Computed values

ωB97M-V/SMD//B3LYP-D4 predicts that the third intermediate in the aqueous cleavage of the Si-O bond of SiF3-OSiH3 (a cluster model of SiO2) by water (helped by H3PO4) (3 further explicit waters, etchant at 1 mol/L, associative path; at this point: adduct) has a Si-O Wiberg bond order (bond to the leaving group) of 0.40, an intrinsic atomic orbital charge on the central Si of 2.03 e and an intrinsic atomic orbital charge on the leaving O of -0.86 e.
ωB97M-V/SMD//B3LYP-D4 gives the third transition state in the aqueous cleavage of the Si-O bond of Si((CH2)3NH2)(OH)2-OSiH3 (a cluster model of a low-k film or a silane's monolayer) by HF with H3O⁺ (3 further explicit waters, etchant at 1 mol/L, its parts already together, associative path; at this point: Si-O breaks) a Si-O Wiberg bond order (bond to the leaving group) of 0.18, an intrinsic atomic orbital charge on the central Si of 1.84 e and an intrinsic atomic orbital charge on the leaving O of -0.88 e.
ωB97M-V/SMD//B3LYP-D4 predicts that the first transition state in the aqueous cleavage of the Si-O bond of Si(OH)F2-OSiH3 (a cluster model of SiO2) by H2O2 (keeping its O-O bond) (3 further explicit waters, etchant at 1 mol/L, associative path; at this point: Si-O forms and H transfer) has a Si-O Wiberg bond order (bond to the leaving group) of 0.66, an intrinsic atomic orbital charge on the central Si of 1.97 e, an intrinsic atomic orbital charge on the leaving O of -1.01 e and a Si-O Wiberg bond order (forming bond) of 0.41.
ωB97M-V/SMD//B3LYP-D4 gives the fourth transition state in the aqueous cleavage of the Si-O bond of SiF3-OSi(NH2)3 (a cluster model of silicon oxynitride) by HF2⁻ (3 further explicit waters, etchant at 1 mol/L, associative path; at this point: Si-O breaks) a Si-O Wiberg bond order (bond to the leaving group) of 0.65, an intrinsic atomic orbital charge on the central Si of 2.03 e and an intrinsic atomic orbital charge on the leaving O of -1.02 e.
ωB97M-V/SMD//B3LYP-D4 gives the third intermediate in the aqueous cleavage of the Si-O bond of SiF3-OGe(OH)3 (a cluster model of SiGe's oxide) by OH⁻ (3 further explicit waters, etchant at 1 mol/L, associative path; at this point: adduct) a Si-O Wiberg bond order (bond to the leaving group) of 0.34, an intrinsic atomic orbital charge on the central Si of 1.94 e and an intrinsic atomic orbital charge on the leaving O of -0.81 e.
ωB97M-V/SMD//B3LYP-D4 predicts that the third TS of the aqueous SiF$_{3}$-OSi(OSiH$_{3}$)$_{3}$ + HF reaction (Si-O bond-breaking pathway, cluster model of SiO$_{2}$) (3 further explicit waters, etchant at 1 mol/L, associative path; at this point: H transfer) has a Si-O Wiberg bond order (bond to the leaving group) of 0.45, an intrinsic atomic orbital charge on the central Si of 1.99 e and an intrinsic atomic orbital charge on the leaving O of -0.91 e.
ωB97M-V/SMD//B3LYP-D4 gives the intermediate in the aqueous cleavage of the Si-O bond of Si(CH2NH2)(OH)2-OSiH3 (a cluster model of a low-k film or a silane's monolayer) by F⁻ (3 further explicit waters, etchant at 1 mol/L, associative path; at this point: adduct) a Si-O Wiberg bond order (bond to the leaving group) of 0.52, an intrinsic atomic orbital charge on the central Si of 1.80 e, an intrinsic atomic orbital charge on the leaving O of -1.02 e and a Si-F Wiberg bond order (new bond) of 0.44.
ωB97M-V/SMD//B3LYP-D4 predicts that the third transition state in the aqueous cleavage of the Si-O bond of SiF3-OB(OH)3⁻ (a cluster model of borosilicate glass) by water (3 further explicit waters, in pure water, associative path; at this point: H transfer) has a Si-O Wiberg bond order (bond to the leaving group) of 0.63, an intrinsic atomic orbital charge on the central Si of 2.00 e and an intrinsic atomic orbital charge on the leaving O of -0.83 e.
ωB97M-V/SMD//B3LYP-D4 gives the TS2 structure for aqueous-phase Si–O scission of Si(OH)$_{2}$F-OSi(OH)$_{3}$ (a molecular model of SiO$_{2}$) by the HF$_{2}$⁻ anion (3 further explicit waters, etchant at 1 mol/L, associative path; at this point: H transfer) a Si-O Wiberg bond order (bond to the leaving group) of 0.40, an intrinsic atomic orbital charge on the central Si of 1.96 e and an intrinsic atomic orbital charge on the leaving O of -0.93 e.
ωB97M-V/SMD//B3LYP-D4 predicts that the second transition state in the aqueous cleavage of the Si-O bond of Si(OH)3-OSiH3 (a cluster model of SiO2) by water (helped by NH3) (3 further explicit waters, etchant at 1 mol/L, associative path; at this point: Si-O breaks) has a Si-O Wiberg bond order (bond to the leaving group) of 0.23, an intrinsic atomic orbital charge on the central Si of 1.89 e and an intrinsic atomic orbital charge on the leaving O of -1.05 e.
ωB97M-V/SMD//B3LYP-D4 gives the first transition state (TS1) for HF$_{2}$⁻ attack on Si(OH)$_{3}$-OSi(OH)$_{3}$ (a cluster representing SiO$_{2}$) leading to Si–O bond rupture in water (4 further explicit waters, etchant at 1 mol/L, associative path; at this point: Si-F forms) a Si-O Wiberg bond order (bond to the leaving group) of 0.69, an intrinsic atomic orbital charge on the central Si of 1.92 e, an intrinsic atomic orbital charge on the leaving O of -1.02 e and a Si-F Wiberg bond order (forming bond) of 0.22.
ωB97M-V/SMD//B3LYP-D4 gives the third intermediate in the aqueous cleavage of the Si-O bond of SiF3-OSi(OH)3 (a cluster model of SiO2) by H3PO4 (3 further explicit waters, etchant at 1 mol/L, associative path; at this point: adduct) a Si-O Wiberg bond order (bond to the leaving group) of 0.40, an intrinsic atomic orbital charge on the central Si of 1.97 e and an intrinsic atomic orbital charge on the leaving O of -0.88 e.
ωB97M-V/SMD//B3LYP-D4 gives the intermediate in the aqueous cleavage of the Si-O bond of SiH2(OH)-OSiH3 (a cluster model of hydrogen silsesquioxane) by OH⁻ (3 further explicit waters, etchant at 1 mol/L, associative path; at this point: adduct) a Si-O Wiberg bond order (bond to the leaving group) of 0.47, an intrinsic atomic orbital charge on the central Si of 1.34 e and an intrinsic atomic orbital charge on the leaving O of -1.03 e.
ωB97M-V/SMD//B3LYP-D4 gives the second intermediate in the aqueous cleavage of the Si-O bond of Si(OH)3-OGe(OH)3 (a cluster model of SiGe's oxide) by acid hydrolysis with H3O⁺ (3 further explicit waters, etchant at 1 mol/L, associative path; at this point: adduct) a Si-O Wiberg bond order (bond to the leaving group) of 0.34, an intrinsic atomic orbital charge on the central Si of 1.89 e and an intrinsic atomic orbital charge on the leaving O of -0.80 e.
ωB97M-V/SMD//B3LYP-D4 predicts that the fourth transition state in the aqueous cleavage of the Si-O bond of SiF3-OSiH3 (a cluster model of SiO2) by NH2O⁻ (3 further explicit waters, etchant at 1 mol/L, associative path; at this point: Si-O forms) has a Si-O Wiberg bond order (bond to the leaving group) of 0.62, an intrinsic atomic orbital charge on the central Si of 1.96 e, an intrinsic atomic orbital charge on the leaving O of -1.02 e and a Si-O Wiberg bond order (forming bond) of 0.10.
ωB97M-V/SMD//B3LYP-D4 predicts that the third transition state in the aqueous cleavage of the Si-O bond of Si(OSiH3)(OH)2-OSiH3 (a cluster model of SiO2) by HF with HCl (3 further explicit waters, etchant at 1 mol/L, its parts already together, associative path; at this point: H transfer) has a Si-O Wiberg bond order (bond to the leaving group) of 0.41, an intrinsic atomic orbital charge on the central Si of 1.94 e and an intrinsic atomic orbital charge on the leaving O of -0.85 e.
ωB97M-V/SMD//B3LYP-D4 predicts that the first intermediate in the aqueous cleavage of the Si-O bond of SiF3-OSi(OH)2F (a cluster model of SiO2) by water (3 further explicit waters, in pure water, associative path; at this point: adduct) has a Si-O Wiberg bond order (bond to the leaving group) of 0.69, an intrinsic atomic orbital charge on the central Si of 2.05 e and an intrinsic atomic orbital charge on the leaving O of -1.03 e.
ωB97M-V/SMD//B3LYP-D4 predicts that the second transition state in the aqueous cleavage of the Si-O bond of Si(OH)3-OH by HF2⁻ (1 further explicit water, etchant at 1 mol/L, associative path; at this point: Si-O breaks and H transfer) has a Si-O Wiberg bond order (bond to the leaving group) of 0.43, an intrinsic atomic orbital charge on the central Si of 1.92 e and an intrinsic atomic orbital charge on the leaving O of -0.79 e.
ωB97M-V/SMD//B3LYP-D4 gives the first intermediate in the aqueous cleavage of the Si-O bond of Si(OH)2F-OSiH3 (a cluster model of SiO2) by water (helped by H3PO4) (3 further explicit waters, etchant at 1 mol/L, associative path; at this point: adduct) a Si-O Wiberg bond order (bond to the leaving group) of 0.70, an intrinsic atomic orbital charge on the central Si of 1.94 e and an intrinsic atomic orbital charge on the leaving O of -1.02 e.
ωB97M-V/SMD//B3LYP-D4 gives the second intermediate in the aqueous cleavage of the Si-O bond of Si(OH)3-OAl(OH)2(H2O) (a cluster model of a silicate of Al) by HF with H3O⁺ (3 further explicit waters, etchant at 1 mol/L, its parts already together, associative path; at this point: adduct) a Si-O Wiberg bond order (bond to the leaving group) of 0.40, an intrinsic atomic orbital charge on the central Si of 1.93 e, an intrinsic atomic orbital charge on the leaving O of -0.86 e and a Si-F Wiberg bond order (new bond) of 0.52.
ωB97M-V/SMD//B3LYP-D4 gives the third transition state in the aqueous cleavage of the Si-O bond of SiF3-OSi(OH)3 (a cluster model of SiO2) by OH⁻ with N(CH3)4⁺ (3 further explicit waters, etchant at 1 mol/L, its parts already together, associative path; at this point: 3 H transfers) a Si-O Wiberg bond order (bond to the leaving group) of 0.46, an intrinsic atomic orbital charge on the central Si of 1.92 e and an intrinsic atomic orbital charge on the leaving O of -0.99 e.
ωB97M-V/SMD//B3LYP-D4 gives the intermediate in the aqueous cleavage of the Si-O bond of Si(OH)F2-OSiH3 (a cluster model of SiO2) by HF2⁻ (1 further explicit water, etchant at 1 mol/L, associative path; at this point: adduct) a Si-O Wiberg bond order (bond to the leaving group) of 0.68, an intrinsic atomic orbital charge on the central Si of 2.00 e and an intrinsic atomic orbital charge on the leaving O of -1.03 e.
ωB97M-V/SMD//B3LYP-D4 predicts that the third intermediate in the aqueous cleavage of the Si-O bond of SiF3-OSi(CH3)3 (a cluster model of a silylated oxide or low-k film) by acid hydrolysis with H3O⁺ (3 further explicit waters, etchant at 1 mol/L, associative path; at this point: adduct) (remark: a structure keeps a stray imaginary mode) has a Si-O Wiberg bond order (bond to the leaving group) of 0.43, an intrinsic atomic orbital charge on the central Si of 2.04 e and an intrinsic atomic orbital charge on the leaving O of -0.82 e.
ωB97M-V/SMD//B3LYP-D4 predicts that the second transition state in the aqueous cleavage of the Si-O bond of Si(NHSiH3)(OSiH3)(OH)-OSiH3 (a cluster model of silicon oxynitride) by HF2⁻ (3 further explicit waters, etchant at 1 mol/L, associative path; at this point: H transfer) (remark: the vibrations don't confirm a saddle) has a Si-O Wiberg bond order (bond to the leaving group) of 0.42, an intrinsic atomic orbital charge on the central Si of 1.85 e and an intrinsic atomic orbital charge on the leaving O of -0.91 e.